Simulation summary

- Mn4OF6 [P4_2/nmc, #137]: r2SCAN+U bulk modulus 110 GPa
- NaCdBi [Pnma]: GGA-PBEsol atomic volume 28.1 Å^3/atom
- MgPd8Sb2 [Immm]: r²SCAN (remark: +3.22 eV on another face) r2SCAN adsorption energy of O relative to that of CO 2.647 eV
- Ti3V2Si3 [P63/mcm]: GGA-PBEsol bulk modulus 172 GPa
- B20 RuSi: r²SCAN magnetic moment 0.00 μB per atom
- In2AsP [P-4m2]: r2SCANh atomic volume 26.9 Å^3/atom
- Ca2BiScO6 [P2_1/c, #14]: HSE atomic volume 12.8 Å^3/atom
- Tm6Fe2Tl [Immm, #71]: r²SCAN (remark: 4f moments left out) magnetic moment 0.25 μB per atom